Nb2CuCS2 (P3m1) ((11-20) in-plane biaxial strain of -1.5%) was studied in r²SCAN, where its lowest q = 0 optical phonon frequency ν_opt (minus sign if imaginary) equals 96.91 cm^-1.

NbCo3Al2 (P4/mmm) was studied in r²SCAN (remark: without LO-TO splitting), where its ω_max(Γ) equals 397 cm^-1.

Within r²SCAN, Hf3In (Pm-3n) is found to have a Poisson's ratio (Hill) of 0.266, a longitudinal acoustic velocity (polycrystalline average) of 3.963 km s⁻¹, an aggregate shear-wave velocity V_S of 2.237 km s⁻¹ and an elastic Debye temperature θ_D of 266.1 K.

Within HSE06, RhCu2Al3 (P4/mmm) is found to have a computed E_gap of 0.00 eV.

ScZnGaAl (Pmmm) was studied in MACE-MPA-0 (machine-learned potential) (remark: without LO-TO splitting), where its ω_max(Γ) equals 279 cm^-1.

Within HSE12s, NiPdZn2As2 (P-4m2) (+1.5% uniaxial strain along [100]) is found to have a computed E_gap of 0.00 eV.

ordered Mg0.5Zn0.5O (Cmmm) ((001) in-plane biaxial strain of +1%) was studied in PBEsol+D3(BJ)+U, where its V/N equals 11.9 Å³ per atom.

Within vdW-DF, TiRhP (F-43m) is found to have a V/N of 16.6 Å³ per atom.